| crystal | symmetry | case | theory | energy difference ΔE with respect to the P-1 phase [meV/atom] |
|---|---|---|---|---|
| CsIBr6 | P-1 | started as P1 | TM | 0.00 |